DFT results

r2SCAN+rVV10 predicts that ZnSbSe2S [P-3m1, #164] has a cell volume per atom of 24.4 Å^3/atom. DFT-r2SCAN gives PbTcO3 [R-3c, #167] a cell volume per atom of 12.6 Å^3/atom. DFT-r2SCAN gives Tc3P [I-4] a cell volume per atom of 13.5 Å^3/atom. DFT-r2SCAN gives AlSi2B2O5N2(OH) [C2, #5] a cell volume per atom of 10.4 Å^3/atom. DFT-r2SCAN predicts that Mo4GaB4 [P-4m2, #115] has a cell volume per atom of 10.7 Å^3/atom. r2SCAN+rVV10 gives La8CuTe7 [Fm-3m, #225] a cell volume per atom of 33.2 Å^3/atom. r2SCAN+rVV10 predicts that MgCdS2 [R-3m] has a cell volume per atom of 18.8 Å^3/atom. DFT-r2SCAN predicts that AcGaO3 [Imma, #74] has a cell volume per atom of 12.3 Å^3/atom. r2SCAN+rVV10 predicts that EuAg12Cd5Sn5SiTe12Se12 [C2, #5] has a cell volume per atom of 29.9 Å^3/atom. r2SCAN+rVV10 predicts that CsPdGa2 [R-3m, #166] has a cell volume per atom of 27.5 Å^3/atom. DFT-r2SCAN predicts that Cu4FeIn3Te8 [P-4, #81] has a cell volume per atom of 29.3 Å^3/atom. DFT-r2SCAN gives MnZn2P2 [P-3m1, #164] a cell volume per atom of 16.8 Å^3/atom. DFT-r2SCAN gives Hf9Si8N16 [P-31m, #162] a cell volume per atom of 12.5 Å^3/atom. HSEsol gives Sr7AuSc16Se32 [C2/m, #12] a cell volume per atom of 26.1 Å^3/atom. r2SCAN+rVV10 predicts that LiGa2Al3Te2Se6 [C2, #5] has a cell volume per atom of 25.7 Å^3/atom. DFT-r2SCAN gives TlNiCo2S6 [P-31m, #162] a cell volume per atom of 20.6 Å^3/atom.